First-principles data

We ran r²SCAN+rVV10 on a short-circuited VN(111)/GaN(0001)/VN(111) capacitor with a wurtzite film and V-terminated electrodes (8 cation planes thick, rock-salt VN strained to fit the film, single domain, at the interface that the polarization points toward) (remark: not checked against measurements; an interface reacted; the film reconstructed here) and found that its areal number density of film N to electrode V contacts is 9.8 per nm², its minimum N(film)–V(electrode) interatomic distance d_min is 1.89 Å, its average contact length d_avg from nitrogen in the film to vanadium in the electrode is 1.94 Å, its areal number density of film Ga to electrode V contacts is 21.2 per nm², its minimum Ga(film)–V(electrode) interatomic distance d_min is 2.51 Å and its average contact length d_avg from gallium in the film to vanadium in the electrode is 2.92 Å.
When the reaction CO* → C* + O* on Mo(110) precovered with 6.2 Br per nm² (1.12 nm² cell) is calculated with rev-vdW-DF2 (remark: the barrier may be too high, as the path starts above the reactants' lowest state), the C-O bond length in the transition state (breaking bond) is 1.78 Å, the magnitude of the TS imaginary frequency with the slab atoms held fixed is 476 cm^-1, the net Bader charge on the adsorbate in the activated complex is -1.82 e and the zero-point vibrational energy correction to the forward reaction barrier is -0.05 eV.